[WC] Au₃Cd(111) slab [Pm3̄m], 4.9 Å thick film (remark: doubtful: it includes the strain energy of another functional's geometry): surface formation energy = 0.89 J m⁻²
[revPBE+D3(BJ)] CuPt-ordered AlGaAs₂(112̄0) slab, 12.2 Å thick film (remark: doubtful: it includes the strain energy of another functional's geometry): surface formation energy = 0.99 J m⁻²
[LDA] CuPt(110) slab [P4/mmm], 5.9 Å thick film (remark: doubtful: it includes the strain energy of another functional's geometry): surface formation energy = 2.30 J m⁻²
[vdW-DF-cx] Hf₅CN₄(110) slab [I4/m], 15.3 Å thick film (remark: doubtful: it includes the strain energy of another functional's geometry): surface formation energy = 2.60 J m⁻²
[LDA] diiron silicide(001) slab [I4/mmm], 4.4 Å thick film (remark: doubtful: it includes the strain energy of another functional's geometry): surface formation energy = 3.70 J m⁻²
[PBE] IrPdSi₂(010) slab [Pmn2₁], 10.8 Å thick film (remark: doubtful: it includes the strain energy of another functional's geometry): surface formation energy = 2.15 J m⁻²
[PBE] W₂GeSi₃(010) slab [Amm2], 4.6 Å thick film (remark: doubtful: it includes the strain energy of another functional's geometry): surface formation energy = 2.00 J m⁻²
[PET-OMAD-S (machine-learned potential)] MgAg(101̄0) slab [R3̄m], 6.1 Å thick film: surface formation energy = 0.90 J m⁻²
[PBEsol] iron palladium(112̄0) slab [R3̄m], 6.7 Å thick film: surface formation energy = 2.05 J m⁻²
[PBE] CrTiCN(110) slab [P4/mmm], 8.3 Å thick film (remark: doubtful: it includes the strain energy of another functional's geometry): surface formation energy = 1.50 J m⁻²
[optB88-vdW] HfSnO₄(100) slab [Cmmm], 10.2 Å thick film: surface formation energy = 1.24 J m⁻²
[PET-OMat-S (machine-learned potential)] CoWP [Pnma], (001) surface, 6.7 Å film: surface formation energy = 2.36 J m⁻²
[WC] zinc-blende aluminium arsenide(110) slab [F4̄3m], 4.0 Å thick film (remark: doubtful: it includes the strain energy of another functional's geometry): surface formation energy = 0.67 J m⁻²
[PBE] TaNbN₂(112̄0) slab [P6̄m2], 7.4 Å thick film: surface formation energy = 2.95 J m⁻²
[PBEsol] HfZrN(100) slab [Cmmm], 3.7 Å thick film: surface formation energy = 2.30 J m⁻²
[r2SCAN] zinc-blende NbN [F-43m], (110) surface, 11.8 Å film: surface formation energy = 0.63 J m⁻²
[PBEsol] TiNbGeSi3 [C2], (100) surface, 6.3 Å film: surface formation energy = 2.09 J m⁻²
[PBE] TiO2-II [Pbcn], (001) surface, 7.4 Å film: surface formation energy = 1.12 J m⁻²; vs expt.: TiO2 (rutile, P42/mnm): mean surface energy = 2.2 J/m² (surface enthalpy)
[PET-OMat-S (machine-learned potential)] Li₂CrO₃(010) slab [Cc], 12.7 Å thick film: surface formation energy = 0.81 J m⁻²
[PBEsol] RbCl [Pm-3m], (110) surface, 16.5 Å film: surface formation energy = 0.19 J m⁻²
[PET-OMat-S (machine-learned potential)] In₂GaAs₃(100) slab [I4̄m2], 8.4 Å thick film: surface formation energy = 0.46 J m⁻²
[PBEsol] Cd2Hg2S3Se [P3m1], (11-20) surface, 4.3 Å film (remark: doubtful: it includes the strain energy of another functional's geometry): surface formation energy = 0.30 J m⁻²
[MACE-MPA-0 (machine-learned potential)] CdHg2SeTe2 [P3m1], (11-20) surface, 9.2 Å film: surface formation energy = 0.11 J m⁻²
[rigid-ion Morse (force field)] calcium tin oxide(001) slab [Pnma], 8.4 Å thick film: surface formation energy = 1.78 J m⁻²